Simulation summary

Task: estimate the LC-ωPBE-D3(BJ)/SMD//B3LYP-D4 result for the aqueous cleavage of the Si-N bond of Si(NH2)3-N(CH3)2 (a cluster model of SiCN) by H3PO4 (3 further explicit waters, etchant at 1 mol/L, associative path) (remark: this method missed its lab check; the change with temperature is unreliable; probably overstates the barrier, as another protonated group would leave first; ωB97M-V's Si-N barriers are far below those from measured etch rates).
Answer: log10 of the Eyring rate constant per bond (s⁻¹) at 80 °C and 1 M etchant 5.2 and log10 of the Eyring rate constant per bond (s⁻¹) at 160 °C and 1 M etchant 6.7

Task: estimate the r²SCAN-D4/SMD//B3LYP-D4 result for the aqueous cleavage of the Si-O bond of Si(CH3)(OH)2-OSiH3 (a cluster model of a low-k organosilicate) by water (helped by H2PO4⁻) (3 added explicit waters, c(etchant) = 1 mol/L, along the associative path) (remark: this method missed its lab check; the change with temperature is unreliable).
Answer: log10 of the Eyring rate constant per bond (s⁻¹) at 80 °C and 1 M etchant 0.0 and log10 of the Eyring rate constant per bond (s⁻¹) at 160 °C and 1 M etchant 0.5

Task: estimate the ωB97M-V/C-PCM//B3LYP-D4 result for OH⁻ attack on Si(CH3)3-OSi(CH3)3 in aqueous solution with Si–O bond cleavage (3 added explicit waters, c(etchant) = 1 mol/L, along the associative path) (remark: this method missed its lab check; the change with temperature is unreliable).
Answer: log10 of the Eyring rate constant per bond (s⁻¹) at 80 °C and 1 M etchant -2.2

Q: What does r²SCAN-D4/SMD//B3LYP-D4 give for Si nitride Si-N bond cleavage by F⁻ (Si(NH2)2F-NHSiH3 cluster, water as solvent) (6 added explicit waters, c(etchant) = 1 mol/L, along the associative path) (remark: this method missed its lab check; the change with temperature is unreliable; probably overstates the barrier, as another protonated group would leave first; ωB97M-V's Si-N barriers are far below those from measured etch rates)?
A: The log10 of the Eyring rate constant per bond (s⁻¹) at 80 °C and 1 M etchant is 4.5.

Q: What does LC-ωPBE-D3(BJ)/SMD//B3LYP-D4 give for the combined attack of HF and H3O⁺ on a Si(OSiH3)3-OSiH3 cluster representing SiO2 with Si–O bond rupture in aqueous medium (associative mechanism, 3 additional explicit waters, preformed etchant complex at 1 mol/L) (remark: this method missed its lab check; the change with temperature is unreliable)?
A: The base-10 logarithm of the per-bond Eyring rate in s⁻¹ at 80 °C and a pre-associated etchant concentration of 1 mol L⁻¹ is -0.5.

Q: What does ωB97M-V/C-PCM//B3LYP-D4 give for the aqueous cleavage of the Si-N bond of SiF3-N(SiH3)2 (a cluster model of silicon nitride) by HF with H3PO4 (3 further explicit waters, etchant at 1 mol/L, its parts already together, associative path) (remark: this method missed its lab check; the change with temperature is unreliable; ωB97M-V's Si-N barriers are far below those from measured etch rates)?
A: The base-10 logarithm of the per-bond Eyring rate in s⁻¹ at 80 °C and a pre-associated etchant concentration of 1 mol L⁻¹ is 4.8 and the base-10 logarithm of the per-bond Eyring rate in s⁻¹ at 160 °C and a pre-associated etchant concentration of 1 mol L⁻¹ is 4.3.

Task: estimate the PBE0-D3(BJ)/SMD//B3LYP-D4 result for the aqueous oxidation of the Si-Si bond of SiH2(OH)-Si(GeH3)3 (a cluster model of SiGe) by peracetic acid (multistep oxidation in 1 M etchant with 3 extra explicit solvent waters) (remark: this method missed its lab check; the change with temperature is unreliable).
Answer: log10 of the Eyring rate constant per bond (s⁻¹) at 80 °C and 1 M etchant 0.6

Q: What does ωB97M-V/C-PCM//B3LYP-D4 give for rupture of the silicon–oxygen bond of the low-k organosilicate model compound Si(CH3)(OH)2-OSiH3 by the F⁻ anion in an aqueous medium (3 added explicit waters, c(etchant) = 1 mol/L, along the associative path) (remark: this method missed its lab check; the change with temperature is unreliable)?
A: The log10 of the Eyring rate constant per bond (s⁻¹) at 80 °C and 1 M etchant is 2.2.